[PBEsol] BeS2Zn (I-42d, #122): lowest optical phonon at the zone centre (negative if imaginary) = 112.3 cm⁻¹, mean electronic relative permittivity = 5.768, mean lattice thermal conductivity at 300 K = 21.23 W/(m K), lattice thermal conductivity across the c axis at 300 K = 21.25 W/(m K), lattice thermal conductivity along the c axis at 300 K = 21.20 W/(m K), mean lattice thermal conductivity at 300 K with a single isotope of each element = 22.55 W/(m K)
[SOGGA] CHf3Ta (Pm-3m, #221): lowest optical phonon at the zone centre (negative if imaginary) = 108.7 cm⁻¹